Within r²SCAN+rVV10, ScAlN2(010) [wurtzite (10-10)] covered by Nb(110), coincidence cell 4 (remark: this method failed a lab check: work of separation) is found to have a work of interfacial separation of 2.44 J/m².

Within r2SCAN, monoclinic ZrSc4O in C2/m is found to have a heat of formation of -1.00 eV per atom.

Within r²SCAN+rVV10 with HSE06 band edges, the AgAuF4(100)/KH(100) interface is found to have a ΔE_v (AgAuF4 relative to KH) of -0.678 eV and a ΔE_c (AgAuF4 relative to KH) of -2.88 eV.

Within r²SCAN+rVV10, Cmcm Hf3AlN(001) on Fm-3m LaTe(100) is found to have a work of interfacial separation of 1.42 J/m², a shortest nearest-neighbour distance across the interface of 2.67 Å and an interfacial contact potential of 0.920 eV.

NASICON-type KHf2P3O12 was studied in r2SCAN, where its compression modulus equals 129 GPa.

Within r²SCAN+rVV10 with HSE06 band edges, the Th2N2Te(103)/cubic GeTe(110) interface is found to have a ΔE_v (Th2N2Te relative to GeTe) of -0.657 eV and a ΔE_c (Th2N2Te relative to GeTe) of 1.11 eV.

Within r²SCAN+rVV10, LaOS(201) covered by Ag(100) (remark: this method failed a lab check: work of separation) is found to have a work of interfacial separation of 0.748 J/m².

HfNb/a-ZrO2 was studied in r2SCAN (remark: a learned potential made the glass), where its Φ_m of the separated electrode equals 3.70 eV and its unrelaxed W_sep equals 3.93 J/m².